Calculated properties

When MoPd5Zn4 (P4/mmm) is calculated with r²SCAN, the net magnetic moment is 0.00 μB/atom.
When Y₃Mg₃Ir₂Ag (P6̄2m, no. 189) is calculated with r²SCAN (remark: metallic, and in good metals electrons carry most of the heat), the bulk over shear modulus is 2.79, the longitudinal sound speed is 4.19 km/s, the transverse sound speed is 2.06 km/s, the mean sound speed is 2.32 km/s, the Debye temperature is 249 K and the minimum lattice thermal conductivity is 0.60 W/(m K).
When TaRuIrZn (F-43m) is calculated with r²SCAN, the sunlight absorbed by an opaque piece is 47 %, the daylight through a 10 nm film is 17 % and the mean interband ε2 from 800 to 2500 nm is 21.
We ran r²SCAN+U on Li₃Fe₂RhO₆ (C2/m, no. 12) and found that its nearest neighbours (Fe–O) is 2.04 Å, its nearest neighbours (Rh–O) is 2.06 Å and its nearest neighbours (Li–O) is 2.12 Å.